Calculated properties

At the HSE06 (partly with r2SCAN force constants) + T-matrix and Boltzmann transport level, an antimony-for-silicon substitution (Sb_Si) in 4H-carborundum (4H, hexagonal silicon site, +1 charge state, defect density 1e20 cm⁻³, electron-phonon scattering neglected, isotropic average) (remark: the same calculation in r2SCAN missed its lab check on dopants that give free carriers; the defect's scattering is probably a little low; from a small supercell, whose images affect the defect strongly) shows a lattice thermal conductivity at 300 K (with only the defect's force-constant change) of 399 W/(m K).